DFT-PBEsol predicts that Ca2MgAu [Cmmm] has a cell volume per atom of 26.3 A^3/atom.
mBEEF predicts that TiAg3S4 [P-43m] (on the lattice of TiAg3Se4) has a calculated energy band gap of 0.00 eV.